Calculated properties

Calculations on the (11-20) surface of MgCd2SeTe2 (space group P3m1) (9.1 Å film) with HSE06@PBE yield an ionization potential (IP) of 6.0 eV. Calculations on a (11-20)-oriented wurtzite zinc telluride surface (8.7-Å-thick slab) with TPSS yield an ionization potential (IP) of 5.4 eV. In experiments on ZnTe (cubic), the ionisation energy is 5.76 eV (298 K, photoelectric threshold).